Calculated properties

compound; symmetry; system; theory; remark; result; experimental value
Cs2AgYBr6; P4/mmm; P4/mmm-type order, 67% pairs of dissimilar atoms; PET-OMAD-S (machine-learned potential); -; volume 34.4 Å³/atom; -
Bi2Sb2SeTe5; -; sheet, +3% uniaxial strain along a shortest lattice vector, other dimensions held; RPBE; -; ionization energy 5.17 eV; -
Sb2Se2Te; R3m; +1% biaxial strain in the (0001) plane; HSE06@PBE; doubtful: the step to a band edge, which was taken from another method's bands, may not hold here; theoretical E_g (direct) 0.155 eV; -
SiGe; P-3m1; -; PET-MAD-S 1.6 (machine-learned potential); -; "G_Hill 49.93 GPa; E_VRH 123.2 GPa; elastic stiffness coefficient c11 148.6 GPa; elastic stiffness coefficient c12 49.77 GPa; elastic stiffness coefficient c13 30.27 GPa; elastic stiffness coefficient c33 174.6 GPa"; -
InLi3O2; Cmme; -; MACE-MPA-0 (machine-learned potential); doubtful: it relaxed to a cell whose proportions differ from the given one's by over 8%; E_f -1.30 eV per atom; -
V2O5; I4/mmm; -; revPBE; -; electronic DOS in a window of about ±0.2 eV centered on the Fermi energy 0.286 states/eV per atom; -
MgZnO2; Cm; -2% [100] uniaxial strain; GLLB-SC; -; theoretical bandgap 4.26 eV; Mg0.5Zn0.5O (alloy): band gap = 4.5 eV (film, metastable solid solution)
HfTiSi2; P21/m; -; LDA; -; electronic DOS in a window of about ±0.2 eV centered on the Fermi energy 0.274 states/eV per atom; -
Bi2Te3-type In2Te3; -; -; PBE+D3(BJ); -; "crystallographic density D_x 6.785 g/cc; average nearest-neighbor distance 2.951 Å; unit-cell parameter a 4.286 Å; cell length c 28.27 Å; average of the 6 shortest interatomic distances from the In site 3.018 Å"; "a = 4.27, c = 29.65 Å (tetradymite type, high-pressure phase); In2Te3 (sphalerite, F-43m): density = 5.8 g/cm³ (high-temperature form)"
Co6PtNi; P-6m2; +2% [11-20] uniaxial strain; PBEsol; -; "electronic DOS in a window of about ±0.2 eV centered on the Fermi energy 0.702 states/eV per atom; spin polarization P close to the Fermi level -51.39 %; maximum local spin moment 1.697 μ_B; strain energy 3.486 meV/atom; σ (uniaxial, tension positive) 4.946 GPa"; -
SnSi7C8; R3m; -; HSEsol; -; theoretical E_g (direct) 2.940 eV; -
ZrSi4C5; R3m; -; PBEsol; doubtful; reciprocal of the direction-averaged inverse hole effective mass 0.812 m_0; -